Computed values

## half-Heusler TiPtGe (space group F-43m), Mo substituting for Ti, 1 in 8
HSE results
theoretical HOMO-LUMO gap: 0.662 eV
total spin magnetic moment of the cell: 2 Bohr magnetons
largest local magnetic moment (spin contribution): 1.639 Bohr magnetons

## ZrTi5Ga2C2 (space group Amm2, #38)
r²SCAN results
V/N: 14.7 Å^3/atom

## HfW2TiO8 (space group Imm2), N substituting for O (site 1 of 4), 3.12% N
vdW-DF3-opt2 results
remark: doubtful: the average over energy may be far from the value at the Fermi level itself, and can even change the other way
DOS near EF (about ±0.4 eV): 0.409 states/eV per atom

## Cd2HgZnS4 (space group P-4m2), Te substituting for S (next to 2 Cd and 2 Hg), 1 in 16
GGA-PBEsol results
substitution energy E_sub: 0.62 eV